First-principles data

HSE06-D3(BJ)//r2SCAN+rVV10 predicts that the reaction Hf* + 4 F* + CO(g) → Hf vacancy + HfF4(CO)(g) at a top Hf atom (originally bonded to 6 F; already out on the surface, 6.3 Å from its lattice site) on fluorinated monoclinic HfO2(-111), with 18.3 F per nm² (in a rebuilt form of the surface, 1.31 nm² cell) (remark: not checked against measurements; the surface has many rebuilt forms, and lower ones may exist; the surface is metastable, as it has a lower form) has a total reaction energy per atom removed of 2.15 eV.